Task: estimate the RPBE//rev-vdW-DF2 result for the MoSi₂(10-11) surface reaction SiFI₂* → SiI₂* + F* (hexagonal crystal structure, Si-terminated slab) (remark: not checked against measurements; an adsorbate has partly split; the surface itself rearranges).
Answer: reaction energy (each species adsorbed separately) -0.23 eV

Q: What does transition-state theory on optB88-vdW//r2SCAN+rVV10 (no better than guessing on published processes) give for the initial uptake of (cyclopentadienyl)trimethoxohafnium after the inhibitor acetylacetone (enol) (100 Pa; a layer with a one-molecule gap in each cell wherever it stays) on uncovered W(110) vs. NH₂/NH-terminated amorphous Si₃N₄ (4.3 and 4.3 per nm² respectively) (under 10 Pa of precursor) (remark: r2SCAN+rVV10 missed its lab check on sticking probabilities; first steps on ideal surfaces, not a film's selectivity; one patch of a glass that a learned potential made; the slab has a lower form; this approach missed its lab check on selectivity; uptake on W(110) is rough)?
A: The log10 of the uptake rate on W(110) over that on Si3N4 (250 °C) is 14.5 and the log10 of the uptake rate on W(110) over that on Si3N4 (350 °C) is 11.9.